Si vacancy with added H near the interface of SiO2 on 4H-SiC(11-20), interface 1, depth 2.3 Å on the 4H-SiC side
functional: HISS
remark: one site in one model; the defect moves or rebonds away from this site; its rebonding leaves an atom further out short of a bond; the passivant doesn't stay bonded at the defect; its depth differs with its charge; not checked against measurements
binding energy (positive if bound) relative to a free H atom (charge +2 before and after): 3.06 eV
binding energy (positive if bound) relative to a free H atom (charge +1 before and after): 3.40 eV
binding energy (positive if bound) relative to a free H atom (Fermi level at the VBM of 4H-SiC): 3.06 eV
binding energy (positive if bound) relative to a free H atom (Fermi level at mid-gap of 4H-SiC): 3.48 eV

C on O's site with added H near the interface of amorphous SiO2 on amorphous InGaZnO4, 1.7 Å into the amorphous InGaZnO4 from interface 1
functional: DFT-HSE06
remark: one site in one model; not checked against measurements
binding energy (positive if bound) relative to a free H atom (charge -1 before and after): 4.18 eV

an O vacancy with added H near the interface of monoclinic HfO2(001) on amorphous SiO2, 2.5 Å into the monoclinic HfO2 from interface 1
functional: DFT-HSE06
remark: one site in one model; not checked against measurements
binding energy (positive if bound) relative to a free H atom (charge 0 before and after): 2.39 eV

As on Ga's site with added H near the interface of Al2O3 on As-terminated In0.5Ga0.5As(001), top interface Al2O3/In0.5Ga0.5As(001) with As termination, no. 1, 5.5 Å on the In0.5Ga0.5As side
functional: HISS
remark: one site in one model; not checked against measurements
binding energy (positive if bound) relative to a free H atom (charge 0 before and after): 1.67 eV
binding energy (positive if bound) relative to a free H atom (Fermi level at the CBM of In0.5Ga0.5As): 1.71 eV

H at an O vacancy near the interface of HfO2/SiO2 on Si(001) (structural model 2), a-SiO2 region, 2.6 Å from interface 1 (top face of Si(001) facing SiO2)
functional: DFT-r2SCAN
remark: one site in one model; not checked against measurements
binding energy (positive if bound) relative to a free H atom (charge +1 before and after): 4.19 eV
binding energy (positive if bound) relative to a free H atom (charge 0 before and after): 2.71 eV
binding energy (positive if bound) relative to a free H atom (Fermi level at the VBM of Si): 2.71 eV
binding energy (positive if bound) relative to a free H atom (Fermi level at mid-gap of Si): 2.71 eV
binding energy (positive if bound) relative to a free H atom (Fermi level at the CBM of Si): 2.75 eV

tin substituting for indium together with added hydrogen near the amorphous HfO2/amorphous In2O3 interface, distance from interface 1 into the amorphous In2O3: 3.0 Å
functional: DFT-r2SCAN
remark: one site in one model; includes a wider rearrangement of the stack; its depth differs with its charge; not checked against measurements
binding energy (positive if bound) relative to a free H atom (charge +3 before and after): 3.74 eV

Si vacancy with added H near the interface of SiO2 on Si(001) (model 3), at a depth of 3.4 Å in the Si from interface 1
functional: HISS
remark: one site in one model; a nearby site is lower; a lower state of another sort isn't counted; includes a wider rearrangement of the stack; its rebonding leaves an atom further out short of a bond; not checked against measurements
binding energy (positive if bound) relative to a free H atom (charge 0 before and after): 3.09 eV
binding energy (positive if bound) relative to a free H atom (Fermi level at mid-gap of Si): 3.09 eV

carbon substituting for oxygen together with added hydrogen near the amorphous Al2O3/amorphous InGaZnO4 interface, distance from interface 1 into the amorphous InGaZnO4: 1.2 Å
functional: DFT-HSE06
remark: one site in one model; includes a wider rearrangement of the stack; the passivant doesn't stay bonded at the defect; not checked against measurements
binding energy (positive if bound) relative to a free H atom (charge +2 before and after): 2.73 eV
binding energy (positive if bound) relative to a free H atom (charge +1 before and after): 2.85 eV